PdAuBi4 (I4/mcm) was studied in r2SCAN+rVV10, where its Pd 4d contribution to N(E_F) in states per eV per Pd atom equals 0.26, its Au 5d contribution to N(E_F) in states per eV per Au atom equals 0.10, its Bi 6s contribution to N(E_F) in states per eV per Bi atom equals 0.049 and its Bi 6p contribution to N(E_F) in states per eV per Bi atom equals 0.47.
Rh5Ta2V (No. 55) was studied in r²SCAN, where its Ta 5d contribution to N(E_F) in states per eV per Ta atom equals 0.28, its V 3d contribution to N(E_F) in states per eV per V atom equals 0.98 and its Rh 4d contribution to N(E_F) in states per eV per Rh atom equals 0.34.
Ti4GeSiN2 (P-6m2) was studied in r²SCAN, where its Ti 3d contribution to N(E_F) in states per eV per Ti atom equals 0.67, its Ge 4s contribution to N(E_F) in states per eV per Ge atom equals 0.029, its Ge 4p contribution to N(E_F) in states per eV per Ge atom equals 0.17, its Si 3p contribution to N(E_F) in states per eV per Si atom equals 0.18 and its N 2p contribution to N(E_F) in states per eV per N atom equals 0.059.
AsC2Zr4 (No. 63) was studied in r²SCAN, where its Zr 4d contribution to N(E_F) in states per eV per Zr atom equals 0.44, its C 2p contribution to N(E_F) in states per eV per C atom equals 0.062, its As 4s contribution to N(E_F) in states per eV per As atom equals 0.005 and its As 4p contribution to N(E_F) in states per eV per As atom equals 0.032.